Computed values

Formula  Symmetry  Functional  Result
CaCrO4  No. 63  DFT-r2SCAN  single-crystal elastic constant C44 24.1 GPa; single-crystal elastic constant C55 41.5 GPa; single-crystal elastic constant C66 11.8 GPa
Sc3TeS  P21/m  DFT-r2SCAN  single-crystal elastic constant C11 134 GPa; single-crystal elastic constant C12 68.4 GPa; single-crystal elastic constant C13 48.8 GPa; single-crystal elastic constant C22 142 GPa; single-crystal elastic constant C23 56.4 GPa; single-crystal elastic constant C33 100 GPa